Simulation summary

- high tridymite (silicon dioxide), +4.5% shear deformation between [11̄00] and [112̄0]: non-SCC DFTB (tight binding) energy relative to the unstrained cell 5.380 meV/atom, shear stress 2.366 GPa